DFT results

bare Cu(111) surface, C atom (bonded to 3 H and C; 2.9 Å above the adsorbate-free surface's top heavy atom) of intact adsorbed AlEt3, θ = 1.14 nm⁻² / r2SCAN ΔSCF on r2SCAN+rVV10 geometries (remark: its lab check passed, but had no case like this) / C 1s core-electron binding energy (CEBE) from EF on a scale anchored to one measured line 284.28 eV
anatase TiO2 with 2 Sc for Ti and 2 Sb for Ti in 8 formula units, lowest arrangement found, stress-free, space group P2221, the ideal anatase cell's axes a ≤ b, single domain at 0 K and fixed strain / LDA (remark: the same calculation in r2SCAN+rVV10 missed its lab check) / relative permittivity εr in the b direction from the D–E chord between ±1 MV/cm 19.0 / induced dipole moment per unit volume along b in a 1 MV/cm field 1.59 μC/cm2 / dielectric energy density at an applied field of 1 MV/cm in the b direction 0.79 J/cm³
MeCp adlayer on the Pt(111) surface, slab cell with a surface area of 1.29 nm² / optB88-vdW//rev-vdW-DF2 (remark: not checked against measurements) / E_f per adsorbate at 0.8 nm⁻² (average, referenced to CH4(g) and H2(g)) 4.45 eV / E_f per adsorbate at 1.6 nm⁻² (average, referenced to CH4(g) and H2(g)) 4.61 eV / E_f per adsorbate at 2.3 nm⁻² (average, referenced to CH4(g) and H2(g)) 4.69 eV / E_f per adsorbate at 3.1 nm⁻² (average, referenced to CH4(g) and H2(g)) 5.06 eV
polar orthorhombic (Pca21) HfO2 with Y on 6.25% of the cation sites and compensating vacancies on 1.56% of the O sites, (001) film with εxx = εyy = -2% in the film plane, one quasirandom Hf30Y2O63 supercell, monodomain, index 1 for the long axis, index 3 for the polarization direction relative to fluorite / r2SCAN+rVV10 (remark: not checked against measurements) / elastic stiffness constant C11 453 GPa / elastic stiffness constant C22 406 GPa / elastic stiffness constant C33 427 GPa / elastic stiffness constant C23 150 GPa / elastic stiffness constant C13 145 GPa / elastic stiffness constant C12 201 GPa
conversion of adsorbed cyclo[CCCHCHCH] to adsorbed CCHCHCHC on RhAl(110) terminated by both Al and Rh / optB88-vdW//rev-vdW-DF2 (remark: the same calculation in rev-vdW-DF2 missed its lab check) / forward activation barrier from the adsorbed reactant 0.88 eV
cyclo[CCCHCHCH] adsorbed on Si-terminated NbSi2(10-12) / rev-vdW-DF2 (remark: this method missed its lab check; the surface itself rearranges) / ΔE_form (ref. CH4(g) and H2(g)) 5.08 eV
H2PO4⁻-assisted Si–O hydrolysis step in the aqueous etching of SiO2 (modeled by the Si(OSiH3)2F-OSiH3 cluster), 3 extra explicit H2O, [etchant] = 1 M, associative pathway / ωB97M-V/SMD//B3LYP-D4 (remark: this method missed its lab check) / Gibbs free energy of activation ΔG‡ at 25 °C for the greatest climb from the reactants or any previously reached minimum 52.3 kJ mol⁻¹ / base-10 logarithm of the per-bond Eyring rate in s⁻¹ at 25 °C and an etchant concentration of 1 mol L⁻¹ 3.6 / base-10 logarithm of the second-order rate constant per bond in L/(mol·s) from the Eyring equation at 25 °C and infinite dilution 3.6
extra Ca atom in organosilicate glass (SiCOH) with one methyl group to three Si, defect charge +2, energetically preferred site of each cell, arithmetic mean over cells / r²SCAN (remark: this method missed its lab check; the glass is a bond-switching model) / separation of the calcium atom from its closest neighbor 2.39 angstrom